Crystal	Symmetry	Method	DMC cohesive energy [eV atom⁻¹]	experiment
NaCl-type BaO	-	diffusion Monte Carlo on cohesion (with LDA's fixed nodes)	5.01	cohesive energy = 983 kJ/mol (298.15 K, enthalpy of atomisation at 298 K)
orthorhombic CaB2C6	Fmm2	diffusion Monte Carlo on cohesion (with LDA's fixed nodes)	6.843	-
scheelite ZrGeO4	-	diffusion Monte Carlo on cohesion (with LDA's fixed nodes)	6.35	-
monoclinic SiO2	Cm	diffusion Monte Carlo on cohesion (with LDA's fixed nodes)	6.487	SiO2 (phase not stated): cohesive energy = 1864.9 kJ/mol (enthalpy of atomisation at 298 K)
orthorhombic KMgBr3	Pnma	diffusion Monte Carlo on cohesion (with LDA's fixed nodes)	3.233	-
orthorhombic SiSe	Cmc21	diffusion Monte Carlo on cohesion (with LDA's fixed nodes)	3.98	-
LiBaPO4	P63	diffusion Monte Carlo on cohesion (with LDA's fixed nodes)	5.55	-
beta-Ca2SiO4	-	diffusion Monte Carlo on cohesion (with LDA's fixed nodes)	6.13	-
hexagonal Al5C3N	P63/mmc	diffusion Monte Carlo on cohesion (with LDA's fixed nodes)	5.53	-
cubic CaF2	Fm-3m	diffusion Monte Carlo on cohesion (with LDA's fixed nodes)	5.42	cohesive energy = 1549 kJ/mol (atomization energy of the solid, per formula unit)
Ni2In-type Rb2S	P63/mmc	diffusion Monte Carlo on cohesion (with LDA's fixed nodes)	2.68	Rb2S (Fm-3m): cohesive energy = 192 kcal/mol (298 K)
chalcopyrite MgSiN2	-	diffusion Monte Carlo on cohesion (with LDA's fixed nodes)	5.318	-
NaB3S5	Pna21	diffusion Monte Carlo on cohesion (with LDA's fixed nodes)	4.47	-
kurgantaite SrCaB5O9Cl·H2O	-	diffusion Monte Carlo on cohesion (with LDA's fixed nodes)	6.02	-
triclinic Te2O3F2	P-1	diffusion Monte Carlo on cohesion (with LDA's fixed nodes)	3.44	-
kotoite-type Mg3(BO3)2	-	diffusion Monte Carlo on cohesion (with LDA's fixed nodes)	5.97	-
tetragonal NaBaTeF	P4/nmm	diffusion Monte Carlo on cohesion (with LDA's fixed nodes)	4.09	-
tetragonal LiBeP	P4/nmm	diffusion Monte Carlo on cohesion (with LDA's fixed nodes)	3.43	-
triclinic CaB4O6F2	P-1	diffusion Monte Carlo on cohesion (with LDA's fixed nodes)	6.42	-
monoclinic KH2PO3S	Cm	diffusion Monte Carlo on cohesion (with LDA's fixed nodes)	4.14	-
hexagonal BaAl(BO3)F2	P63/m	diffusion Monte Carlo on cohesion (with LDA's fixed nodes)	6.25	-
trigonal CaSb4Te7	P-3m1	diffusion Monte Carlo on cohesion (with LDA's fixed nodes)	2.85	-
Sc6TeO12	R-3	diffusion Monte Carlo on cohesion (with LDA's fixed nodes)	6.36	-
monoclinic Mg3Se2S	Cc	diffusion Monte Carlo on cohesion (with LDA's fixed nodes)	3.69	-